[mBEEF] InGaAlN2P (space group C2) (remark: doubtful: it includes the strain energy of another functional's geometry): energy of mixing from Ga2AlN2P and In2AlN2P in the Imm2 structure = 5.001 meV/atom